Task: estimate the r²SCAN result for NiPtMn2 (space group I4/mmm) (remark: not the ground state; doubtful: it includes the strain energy of another functional's geometry).
Answer: enthalpy of mixing ΔH_mix from the P4/mmm end members NiMn and PtMn 9.187 meV per atom